| Formula | Case | Theory | Remark | Result |
|---|---|---|---|---|
| S_O substitutional defect near the interface of amorphous HfO2 on 1L MoS2 | z = 1.4 Å into a-HfO2 (z = 0 at interface 2), bonding neighbors: 4 Hf | r2SCAN+rVV10 | one site in one model; includes a wider rearrangement of the stack; not converged with the cell's size; the same calculation in HSE06 missed its lab check | (+2/0) charge transition level above the VBM of monolayer MoS2 1.05 eV |
| an O vacancy near the interface of amorphous SiO2 on monolayer MoS2 | 6.5 Å into the amorphous SiO2 from interface 2, at a site bonded to 2 Si | TASK | one site in one model; a metastable level in HSE06; a nearby site is lower; a lower state of another sort isn't counted; includes a wider rearrangement of the stack; not converged with the cell's size; the same calculation in HSE06 missed its lab check | (+2/+1) charge transition level above the VBM of monolayer MoS2 0.18 eV |
| O interstitial near the amorphous Al2O3/monolayer MoS2 interface | 0.2 Å into the monolayer MoS2 from interface 1, bonded to 1 S at charge 0, bonded to 1 Al + 1 S at charge -2 | r2SCAN+rVV10 | one site in one model; one charge is only metastable; includes a wider rearrangement of the stack; not converged with the cell's size; the same calculation in HSE06 missed its lab check | (0/-1) charge transition level above the VBM of monolayer MoS2 1.86 eV; (-1/-2) charge transition level above the VBM of monolayer MoS2 1.84 eV |